Calculated properties

| crystal | space group | case | method | formation energy [eV per atom] |
|---|---|---|---|---|
| TiRe2O6 | C2/m | - | r2SCAN meta-GGA | -2.2 |
| NbI3Br | Cm | - | r2SCAN+D4 | -0.7 |
| PdNb2Se6 | C2/m | - | r2SCAN+rVV10 | -0.8 |
| AgRuCl6 | R-3 | - | r2SCAN meta-GGA | -0.7 |
| NiSnO2(OH)2 | Fdd2 | - | r2SCAN+U | -1.5 |
| Li8Sb2O9 | P-1 | no spin | r2SCAN meta-GGA | -1.9 |
| Cs3Ca2H7 | I4/mmm | - | DFT (PBE) | -0.4 |
| double perovskite Ba2EuNbO6 | I4/m | - | r2SCAN meta-GGA | -3.2 |